Calculated properties

- NiB4 (R-3m), ε_biax = +1% in the (0001) plane: MACE-MPA-0 (machine-learned potential) (remark: without LO-TO splitting) highest-frequency Γ mode without LO–TO splitting 734 cm-1
- tetragonal SnO, uniaxial strain ε = -2% along [110]: r2SCAN+D3(BJ) (remark: without LO-TO splitting) highest-frequency Γ mode without LO–TO splitting 515 cm-1
- TiMg6O8 (Fm-3m), uniaxial strain ε = +1.5% along [001]: SevenNet-0 (machine-learned potential) (remark: without LO-TO splitting) highest-frequency Γ mode without LO–TO splitting 611 cm-1
- InCu3C (Pm-3m), at the lattice parameters of Ni3InC: r2SCAN (remark: without LO-TO splitting) highest-frequency Γ mode without LO–TO splitting 687 cm-1